When interstitial H in amorphous In-Si oxide (In:Si = 5:1) (charge +1, as a hydroxyl whose O is bonded to In at 2.09 Å, In at 2.18 Å, with the next O 1.55 Å from H) is calculated with DFT (r2SCAN) (remark: a learned potential made the glass; this method's wavenumbers just missed their lab check), the harmonic O-H stretching frequency is 3048 1/cm, the O–H distance is 0.998 Å and the Bader charge of H is 0.63 e.

We ran DFT (r2SCAN) on hydrogen interstitial (H_i) in amorphous In-W oxide with In:W = 14:1 (charge state q = -1, hydroxyl with r(O–In) = 2.18, 2.21, 2.27 Å and r(H···O) = 1.64 Å to the next O) (remark: a learned potential made the glass; this method's wavenumbers just missed their lab check) and found that its harmonic O-H stretching frequency is 2916 1/cm, its O–H distance is 1.005 Å and its Bader charge of H is 0.62 e.

We ran DFT (r2SCAN) on hydrogen interstitial (H_i) in amorphous In-Sn oxide with In:Sn = 9:1 (+1 charge state, OH with O bonded to In×2 (2.18/2.18 Å), d(H···O) = 1.65 Å to the next O) (remark: a learned potential made the glass; this method's wavenumbers just missed their lab check) and found that its harmonic O-H stretching frequency is 3222 1/cm, its O–H distance is 0.987 Å and its Bader charge of H is 0.61 e.

When interstitial H in amorphous In2O3 (in cells of 150 atoms) (charge state q = +1, hydroxyl with r(O–In) = 2.18, 2.31, 2.35 Å and r(H···O) = 2.03 Å to the next O) is calculated with DFT (r2SCAN) (remark: a learned potential made the glass; this method's wavenumbers just missed their lab check), the harmonic O-H stretching frequency is 3506 1/cm, the O–H distance is 0.978 Å and the Bader charge of H is 0.59 e.

When interstitial hydrogen in amorphous SnO₂ (+1 charge state, OH with O bonded to Sn×2 (2.04/2.11 Å), d(H···O) = 1.85 Å to the next O) is calculated with DFT (r2SCAN) (remark: a learned potential made the glass; this method's wavenumbers just missed their lab check), the harmonic O-H stretching frequency is 3345 1/cm, the O–H distance is 0.986 Å and the Bader charge of H is 0.67 e.

When interstitial H in amorphous In-Si-Zn oxide (In:Si:Zn = 3:1:2) (charge -1, as a hydroxyl whose O is bonded to Zn at 2.02 Å, Zn at 2.10 Å, In at 2.23 Å, with the next O 2.06 Å from H) is calculated with DFT (r2SCAN) (remark: a learned potential made the glass; this method's wavenumbers just missed their lab check), the harmonic O-H stretching frequency is 3687 1/cm, the O–H distance is 0.967 Å and the Bader charge of H is 0.56 e.

We ran DFT (r2SCAN) on hydrogen interstitial (H_i) in amorphous In-Mg oxide with In:Mg = 5:1 (q = +1, hydroxyl site: O coordinated by Mg (2.07 Å), In (2.23 Å), In (2.25 Å), next O 1.95 Å away from H) (remark: a learned potential made the glass; this method's wavenumbers just missed their lab check) and found that its harmonic O-H stretching frequency is 3440 1/cm, its O–H distance is 0.982 Å and its Bader charge of H is 0.60 e.

When hydrogen interstitial (H_i) in amorphous In-Ge oxide with In:Ge = 5:1 (charge state q = +1, hydroxyl with r(O–In) = 2.18, 2.25, 2.32 Å and r(H···O) = 1.93 Å to the next O) is calculated with DFT (r2SCAN) (remark: a learned potential made the glass; this method's wavenumbers just missed their lab check), the harmonic O-H stretching frequency is 3663 1/cm, the O–H distance is 0.970 Å and the Bader charge of H is 0.61 e.

We ran DFT (r2SCAN) on hydrogen interstitial (H_i) in amorphous In-Si oxide with In:Si = 14:1 (charge state q = +1, hydroxyl with r(O–In) = 2.12, 2.31, 2.36 Å and r(H···O) = 1.66 Å to the next O) (remark: a learned potential made the glass; this method's wavenumbers just missed their lab check) and found that its harmonic O-H stretching frequency is 3073 1/cm, its O–H distance is 0.998 Å and its Bader charge of H is 0.62 e.

When interstitial H in amorphous Sn-Zn oxide (Sn:Zn = 1:1) (charge +1, as a hydroxyl whose O is bonded to Sn at 2.03 Å, Sn at 2.17 Å, with the next O 1.5 Å from H) is calculated with DFT (r2SCAN) (remark: a learned potential made the glass; this method's wavenumbers just missed their lab check), the harmonic O-H stretching frequency is 2647 1/cm, the O–H distance is 1.019 Å and the Bader charge of H is 0.65 e.